{"formula": "Ga₃PAs₂", "case": "thin (010)-oriented layer, t_film ≈ 10 Å, surface ∥ parent {10-10}_hex", "xc": "PBEsol+D3(BJ)", "IP [eV]": 4.87}
{"formula": "indium aluminum arsenide In₂AlAs₃", "sg": "Cmc2₁, #36", "case": "(110) face, 4.1 Å slab", "xc": "HSE", "IP [eV]": 5.93}
{"formula": "MgCd4S3Se2", "sg": "R3m", "case": "(11-20) surface, 4.2 Å film", "xc": "HISS", "IP [eV]": 6.87}
{"formula": "Cs₂PoI₆", "sg": "Fm3̄m, #225", "case": "(111) face, 13.5 Å slab", "xc": "r²SCAN", "IP [eV]": 6.07}
{"formula": "MgY2F8", "sg": "C2/m", "case": "(001) surface, 4.3 Å film", "xc": "HSE", "IP [eV]": 10.91}
{"formula": "Ba2MnB2O6", "sg": "C2/m", "case": "(010) surface, 8.0 Å film", "xc": "HISS", "remark": "not the ground state", "IP [eV]": 5.97}
{"formula": "Cs₂Al₂P₂S", "sg": "C2/m, #12", "case": "(010) face, 9.9 Å slab", "xc": "LDA", "IP [eV]": 3.69}
{"formula": "indium gallium nitride InGa₅N₆", "sg": "C2, #5", "case": "(100) face, 4.9 Å slab", "xc": "r²SCAN", "IP [eV]": 5.84}
{"formula": "ordered Cs₀.₅Rb₀.₅BiS₂", "sg": "C2, #5", "case": "(100) face, 15.7 Å slab", "xc": "GGA-PBEsol", "IP [eV]": 4.47}
{"formula": "AlGeP", "sg": "P3m1, #156", "case": "(112̄0) face, 9.8 Å slab", "xc": "TM", "IP [eV]": 5.08}
{"formula": "K₂MgGeS₄", "sg": "C2, #5", "case": "(100) face, 7.1 Å slab", "xc": "GGA-PBEsol", "IP [eV]": 4.72}
{"formula": "copper chromium sulfide Cu₂CrS₄", "case": "neutral Cu vacancy defect (VCu) in a sheet, supercell size: 28 atoms", "xc": "GGA-PBEsol", "IP [eV]": 5.47}
{"formula": "SFRO", "sg": "I4/m, #87", "case": "(100) face, 8.3 Å slab", "xc": "HSE", "remark": "doubtful: this k-mesh is coarse for a metal", "IP [eV]": 4.47}
{"formula": "Sb4SeTe5", "case": "neutral Te vacancy (site 2 of 3) in a sheet, 20-atom cell", "xc": "AM05", "remark": "doubtful", "IP [eV]": 4.54}
{"formula": "tetragonal germanium dioxide", "case": "(100) face, 11.1 Å slab", "xc": "LDA", "IP [eV]": 8.58}
{"formula": "ordered Hf₀.₅Zr₀.₅S₁.₅Se₀.₅", "sg": "C2/m, #12", "case": "nanosheet, 1-layer-thick film", "xc": "MGGAC", "remark": "doubtful", "IP [eV]": 6.85}
{"formula": "ordered Rb₀.₅Li₀.₅Cl", "sg": "Cmcm, #63", "case": "(100) face, 4.1 Å slab", "xc": "HSE", "IP [eV]": 7.53}
{"formula": "BiSb₃S₃Te₃", "case": "nanosheet", "xc": "GGA-PBEsol", "IP [eV]": 5.17}
{"formula": "magnesium sesquicarbide", "sg": "C2/m, #12", "case": "(010) face, 7.0 Å slab", "xc": "N12", "IP [eV]": 3.84}
{"formula": "lead telluride", "sg": "P6₃/mmc, #194", "case": "(112̄0) face, 13.5 Å slab", "observed": "PbTe (Fm-3m): ionisation energy 5 eV (photoemission threshold)", "xc": "LDA", "IP [eV]": 4.51}
{"formula": "KNaHg2Br6", "sg": "R-3", "case": "(11-20) surface, 10.7 Å film", "xc": "r²SCAN", "IP [eV]": 7.12}
{"formula": "lithium barium zirconium sulfide Li₂Ba₂ZrS₅", "sg": "C2/m, #12", "case": "(010) face, 4.0 Å slab", "xc": "HSE", "IP [eV]": 5.97}
{"formula": "Li₃CeBi₂ intermetallic", "sg": "P3̄m1, #164", "case": "(101̄0) face, 12.1 Å slab", "xc": "HSEsol", "IP [eV]": 3.92}
{"formula": "RbBS₂", "sg": "R3̄c, #167", "case": "(101̄1) face, 11.2 Å slab", "xc": "HISS+SOC", "IP [eV]": 6.05}